Simulation summary

1. RuCp2 adsorbed on Ru(0001) precovered with 1.9 (Cp) per nm², 1.59 nm² cell: r2SCAN+rVV10//rev-vdW-DF2 (remark: the same calculation in rev-vdW-DF2 missed its lab check on clean surfaces) ΔE_ads (negative for stable adsorption) -0.76 eV
2. dissociative electron capture by gaseous CHClI to give CHCl + I⁻: ωB97M-V//ωB97X-D3(BJ) (remark: not checked against measurements; a ground state's spin is unsure) thermodynamic threshold (T = 0 K) -0.68 eV